{"compound": "MgCd2Cl6", "space_group": "P-31m, No. 162", "method": "GLLB-SC", "conduction-band effective mass [m_e]": 0.47}
{"compound": "Cu3TaSe3S", "space_group": "R3m, No. 160", "method": "PBEsol", "conduction-band effective mass [m_e]": 1.11}
{"compound": "SnPtS2Se2", "space_group": "Pm", "system": "sheet, 2 layers", "method": "LDA", "remark": "doubtful", "conduction-band effective mass [m_e]": 1.48}
{"compound": "Zn3STe2", "space_group": "Cm", "method": "PBE", "conduction-band effective mass [m_e]": 0.10}
{"compound": "Sn3Se4S2", "space_group": "P-1", "method": "r2SCAN+D3(BJ)", "remark": "doubtful", "conduction-band effective mass [m_e]": 0.36}
{"compound": "CdI2-type platinic oxide", "system": "2D sheet, 1 layer", "method": "vdW-DF-C09", "conduction-band effective mass [m_e]": 1.35}
{"compound": "BN", "space_group": "Fmm2", "system": "sheet, 2 layers", "method": "non-SCC DFTB+LJ (tight binding)", "conduction-band effective mass [m_e]": 0.52}
{"compound": "Cd4TeSe2S", "space_group": "P-42m, No. 111", "method": "RPBE", "conduction-band effective mass [m_e]": 0.08}
{"compound": "Na2ReI6", "space_group": "R-3", "method": "rev-vdW-DF2", "remark": "doubtful", "conduction-band effective mass [m_e]": 0.86}
{"compound": "AuI", "space_group": "P42/ncm", "system": "sheet, 1 layer", "method": "rVV10", "conduction-band effective mass [m_e]": 1.39}
{"compound": "InGaS3", "space_group": "Cm, No. 8", "method": "PBE+D3", "conduction-band effective mass [m_e]": 0.21}
{"compound": "aluminium monoselenide (AlSe)", "space_group": "C2/m, No. 12", "system": "2D sheet, 2 layers", "method": "rev-vdW-DF2", "conduction-band effective mass [m_e]": 0.38}
{"compound": "plumbous iodide (PbI2)", "space_group": "Cmce, No. 64", "system": "2D sheet, 3 layers", "method": "rev-vdW-DF2", "conduction-band effective mass [m_e]": 0.25}
{"compound": "InScO3", "space_group": "C2/m, No. 12", "method": "PW91", "conduction-band effective mass [m_e]": 0.41}
{"compound": "Hf4Si3GeO16", "space_group": "P-43m", "method": "PBE", "conduction-band effective mass [m_e]": 0.69}
{"compound": "ZrSn3Se8", "space_group": "P-3m1, No. 164", "system": "2D sheet, 2 layers", "method": "PBE+D3(BJ)", "remark": "doubtful: the gap is so narrow that the bands may be inverted", "conduction-band effective mass [m_e]": 0.37}